DFT results

LaF₃(0001), ligand transfer F* + BBr3 → Br* + BFBr2, which hands Br to a top La atom (originally bonded to 9 F), 1.33 nm^2 surface supercell; HSE06-D3(BJ)//r²SCAN+rVV10 (remark: not checked against measurements); reactant adsorption energy before reaction (negative means binding) -1.62 eV; ΔE (separated reactants → separated products) -1.03 eV; ΔE from separated reactants to adsorbed products, prior to desorption -2.41 eV; E_des(product) 1.38 eV
amorphous Si₃N₄ surface with 4.3 F/nm² and 4.3 NH/nm², etch step (*N)2(*NH)SiF + H2O(g) → (*N)(*NH)SiF(OH) + *NH (H2O breaking the Si-N back bond (to *N)), Si site, starting coordination 1 F (1.59 Å) + 3 N (1.69, 1.80, 1.84 Å), rupture of the 1.84 Å bond, lateral cell area 1.16 nm²; RPBE//r²SCAN+rVV10 (remark: not checked against measurements; one patch of a glass that a learned potential made; one site of one small amorphous model; the surface is metastable, as it has a lower form); E_ads of the reactant (negative if bound) -0.19 eV